First-principles data

Calculations on Pt substituting for Ti in amorphous TiB2 (mean of the per-site values) with PBEsol on r2SCAN geometries (remark: not checked against measurements; a learned potential made the glass; some hops differ from the host atom's; sites were chosen for an easy hop of the host's atom) yield a binding energy with an adjacent titanium vacancy, positive when binding is favorable of 0.13 eV and an activation energy offset from titanium self-diffusion by vacancy hopping (migration energy difference minus vacancy binding energy) of -0.87 eV.
With r2SCAN meta-GGA, we obtain for Pt substituting for Ti in amorphous TiN (mean of the per-site values) (remark: not checked against measurements; a learned potential made the glass; only 1 site gave a value; sites were chosen for an easy hop of the host's atom) a binding energy with an adjacent titanium vacancy, positive when binding is favorable of 0.02 eV.
Calculations on P substituting for Ti in amorphous Ti42Si8N50 (mean of the per-site values) with PBEsol on r2SCAN geometries (remark: not checked against measurements; a learned potential made the glass; some hops differ from the host atom's; sites were chosen for an easy hop of the host's atom) yield a binding energy with an adjacent titanium vacancy, positive when binding is favorable of 0.93 eV.
With RPBE on r2SCAN geometries, we obtain for Bi substituting for Ti in amorphous Ru50Ti50 (mean of the per-site values) (remark: not checked against measurements; a learned potential made the glass; only 1 site gave a value; sites were chosen for an easy hop of the host's atom) a binding energy with an adjacent titanium vacancy, positive when binding is favorable of 0.41 eV and an E_m into a neighbouring V_Ti of 0.28 eV.
With RPBE on r2SCAN geometries, we obtain for Si substituting for Ti in amorphous Ti47N33O20 (mean of the per-site values) (remark: not checked against measurements; a learned potential made the glass; only 1 site gave a value; sites were chosen for an easy hop of the host's atom) a binding energy with an adjacent titanium vacancy, positive when binding is favorable of 0.51 eV and an activation energy offset from titanium self-diffusion by vacancy hopping (migration energy difference minus vacancy binding energy) of -0.88 eV.
With RPBE on r2SCAN geometries, we obtain for Sb substituting for Ti in amorphous Ti35Al15N50 (mean of the per-site values) (remark: not checked against measurements; a learned potential made the glass; some hops don't start from their lowest state; only 1 site gave a value; sites were chosen for an easy hop of the host's atom) a binding energy with an adjacent titanium vacancy, positive when binding is favorable of 0.42 eV and an activation energy offset from titanium self-diffusion by vacancy hopping (migration energy difference minus vacancy binding energy) of -0.62 eV.